{"formula": "Mg2AsH", "sg": "R-3m", "xc": "SCAN", "mean electron effective mass [electron masses]": 0.39}
{"formula": "NaInS2 (sodium indium sulfide)", "sg": "P-3m1", "xc": "LDA", "mean electron effective mass [electron masses]": 0.17}
{"formula": "CsPOBrCl3", "sg": "P1", "xc": "PBEsol", "remark": "doubtful", "mean electron effective mass [electron masses]": 3.35}
{"formula": "Y3Cu3SeS5", "sg": "P31m", "xc": "optB88-vdW", "remark": "doubtful", "mean electron effective mass [electron masses]": 0.82}
{"formula": "CrAlH6 (chromium aluminum hydride)", "sg": "R-3", "xc": "PBEsol+U+SOC", "mean electron effective mass [electron masses]": 0.71}
{"formula": "PbNa2GeTe3Se", "sg": "Cm", "xc": "r2SCAN", "mean electron effective mass [electron masses]": 0.51}
{"formula": "CsSbS2", "sg": "R3m", "xc": "mTASK", "mean electron effective mass [electron masses]": 0.30}
{"formula": "NaK3Se4O10", "sg": "Pm", "xc": "r2SCAN", "remark": "doubtful", "mean electron effective mass [electron masses]": 2.89}
{"formula": "Mg3PCl3", "sg": "Pm-3m", "xc": "LDA", "mean electron effective mass [electron masses]": 0.34}
{"formula": "AgZrPO5", "sg": "C2/c", "xc": "LDA", "mean electron effective mass [electron masses]": 0.55}
{"formula": "RbAuF6 (rubidium gold fluoride)", "sg": "R-3", "xc": "PBEsol", "remark": "doubtful", "mean electron effective mass [electron masses]": 4.44}
{"formula": "KNaLi2Se2 (potassium sodium lithium selenide)", "sg": "P4mm", "xc": "r2SCAN", "mean electron effective mass [electron masses]": 0.30}
{"formula": "K2I3Cl", "sg": "P-1", "xc": "r2SCAN", "remark": "doubtful", "mean electron effective mass [electron masses]": 1.23}
{"formula": "BaNaAuF6 (barium sodium gold fluoride)", "sg": "C2", "xc": "r2SCAN+D3(BJ)", "remark": "doubtful", "mean electron effective mass [electron masses]": 9.08}
{"formula": "PdCs2ClBr3", "sg": "Amm2", "xc": "vdW-DF3-opt1", "remark": "doubtful", "mean electron effective mass [electron masses]": 0.91}
{"formula": "Cs2KCo3Se6 (cesium potassium cobalt selenide)", "sg": "C2/m", "xc": "PBEsol", "remark": "doubtful", "mean electron effective mass [electron masses]": 0.30}
{"formula": "half-Heusler PdZrGe", "xc": "v2-sregTM", "mean electron effective mass [electron masses]": 0.67}
{"formula": "ZnMg3Se3Te", "sg": "Pm", "xc": "r2SCAN", "mean electron effective mass [electron masses]": 0.19}
{"formula": "CdHg2Zn2S5 (cadmium mercury zinc sulfide)", "sg": "R3m", "xc": "MGGAC", "mean electron effective mass [electron masses]": 0.17}
{"formula": "Cs2SiGeH6", "sg": "Pm", "xc": "PBEsol+D3", "mean electron effective mass [electron masses]": 0.84}
{"formula": "Y2La2TeSe3At4", "sg": "Cm", "xc": "r2SCAN+D3(BJ)-ATM", "remark": "doubtful", "mean electron effective mass [electron masses]": 1.89}
{"formula": "AgCuFr2SO3", "sg": "Cm", "xc": "HISS", "mean electron effective mass [electron masses]": 1.08}
{"formula": "Na2PtS2 (sodium platinum sulfide)", "sg": "Immm", "xc": "PBEsol", "remark": "doubtful", "mean electron effective mass [electron masses]": 0.39}
{"formula": "Ca2Zn2SeS3", "sg": "C2", "xc": "BEEF-vdW", "mean electron effective mass [electron masses]": 0.28}